reaction of [Pb(H₂O)₆]²⁺ with NH₂OH in water to give [Pb(NH₂OH)(H₂O)₅]²⁺ and H₂O, ligand, in any protonation state: hydroxylamine by r2SCAN-D4/SMD//B3LYP-D4 with 12 explicit outer waters (remark: the same calculation in ωB97M-V/SMD missed its lab check; the method's mean absolute error on like measurements is 1.9 log units) => log10 of the association constant at 25 °C 3.8
[Ce(HO₂)(H₂O)₇]³⁺(aq) + HO₂⁻(aq) ⇌ [Ce(HO₂)₂(H₂O)₅]²⁺(aq) + 2 H₂O, ligand, in any protonation state: peroxide by PBE0-D3(BJ)/SMD//B3LYP-D4 with 12 explicit outer waters (remark: the same calculation in ωB97M-V/SMD missed its lab check; the method's mean absolute error on like measurements is 2.2 log units) => log10 of the association constant at 25 °C 13.6
the aqueous equilibrium [CoCl5(H2O)]²⁻ + Cl⁻ ⇌ [CoCl6]³⁻ + H2O by ωB97M-V/C-PCM//B3LYP-D4 with no outer waters (remark: the same calculation in ωB97M-V/SMD missed its lab check; a closed shell was kept, though an open one is lower; a species may have a lower form) => log10 of the association constant at 25 °C -4.2
[Pt(H₂O)₄]²⁺ + SO₄²⁻ = [Pt(SO₄)(H₂O)₃] + H₂O (aqueous), ligand, in any protonation state: sulfate by PBE0-D3(BJ)/SMD//B3LYP-D4 with 12 explicit outer waters (remark: the same calculation in ωB97M-V/SMD missed its lab check; the method's mean absolute error on like measurements is 2.2 log units) => log10 of the association constant at 25 °C 5.1
F⁻ coordination to aqueous [SbF₅(H₂O)] forming [SbF₆]⁻ with loss of H₂O by ωB97M-V/SMD//B3LYP-D4 with no outer waters (remark: this method missed its lab check; the method's mean absolute error on like measurements is 8.1 log units) => log10 of the association constant at 25 °C 28.0, ΔrG° at 25 °C -159.7 kJ/mol
the aqueous equilibrium [Co(H2O)6]³⁺ + H2PO4⁻ ⇌ [Co(H2PO4)(H2O)5]²⁺ + H2O, ligand, in any protonation state: phosphate by PBE0-D3(BJ)/SMD//B3LYP-D4 with 12 explicit outer waters (remark: the same calculation in ωB97M-V/SMD missed its lab check; the method's mean absolute error on like measurements is 2.2 log units; a structure keeps a stray imaginary mode) => log10 of the association constant at 25 °C 3.2
the aqueous equilibrium [Ga(NH3)3(H2O)3]³⁺ + NH3 ⇌ [Ga(NH3)4(H2O)2]³⁺ + H2O by r2SCAN-D4/SMD//B3LYP-D4 with no outer waters (remark: the same calculation in ωB97M-V/SMD missed its lab check; the method's mean absolute error on like measurements is 8.8 log units) => log10 of the association constant at 25 °C 6.5
aqueous-phase complex formation equilibrium [Al(H₂O)₆]³⁺ + C₅H₈NO₂⁻ ⇄ [Al(C₅H₉NO₂)(OH)(H₂O)₄]²⁺ + H₂O, ligand, in any protonation state: L-prolinate by PBE0-D3(BJ)/SMD//B3LYP-D4 with no outer waters (remark: the same calculation in ωB97M-V/SMD missed its lab check; the method's mean absolute error on like measurements is 8.8 log units) => log10 of the association constant at 25 °C 20.7